Pb3SF4 [#166] by PBE → energy of formation -1.9 eV/atom
RbPtIn3Pb [Pmm2] by HSE06 → energy of formation -0.2 eV/atom
ZnAl2TiN4 [#160] by HSE06 → energy of formation -1.2 eV/atom
Rb3CuSnO5 [P21/m] by r2SCAN+rVV10 → energy of formation -1.5 eV/atom
Sc2Ni3BeSi4 [#72], spin-restricted by r2SCAN → energy of formation -0.7 eV/atom
NaCoSi2O6 [#61] by r2SCAN → energy of formation -2.4 eV/atom
GeSiO4 [#152] by PBE → energy of formation -2.2 eV/atom
double perovskite strontium copper tungstate by r2SCAN → energy of formation -2.5 eV/atom